DFT results

formula	system	functional	remark	transition level below conduction band (0/-1) [eV]	transition level below conduction band (-1/-2) [eV]	transition level above valence band (0/-1) [eV]	transition level above valence band (-1/-2) [eV]
interstitial O in amorphous InGaZnO4	at a site where it rests at charge 0 as a peroxide ion, with O bonded to In at 2.12 Å, In at 2.16 Å, and O bonded to In at 2.11 Å	DD-PBE0	a learned potential made the glass; not checked against measurements, and a related check on crystals missed; a single hole may be bound too weakly; one site in one model	1.33	1.65	2.19	1.86